## SrNi2Sn [R-3m], 119Sn Mössbauer spectrum
r2SCAN results
Sn Mössbauer isomer shift with respect to CaSnO3 or SnO2: 1.54 mm/s
ΔEQ(Sn): -1.84 mm/s
principal EFG component Vzz at the Sn site: 22.2 ×10²¹ V/m²
EFG asymmetry parameter η at the Sn site: 0.00

## Mg4InSn [P4/mmm], 119Sn Mössbauer spectrum
r2SCAN results
Sn Mössbauer isomer shift with respect to CaSnO3 or SnO2: 1.82 mm/s
ΔEQ(Sn): -0.10 mm/s
principal EFG component Vzz at the Sn site: 1.17 ×10²¹ V/m²
EFG asymmetry parameter η at the Sn site: 0.00